RhCo4 (space group I4/m)
functional: hybrid DFT (HSE06)
magnetization M: 1.76 μB per atom

Au3VY2 (space group R-3m, No. 166)
functional: DFT (LDA)
magnetization M: 0.51 μB per atom

Al2Fe7 (space group P-3m1, No. 164), +3.6% isotropic strain within the (0001) plane
functional: hybrid DFT (HSE06)
magnetization M: 2.19 μB per atom

CrN (space group I4/mmm)
functional: AM05
magnetization M: 0.00 μB per atom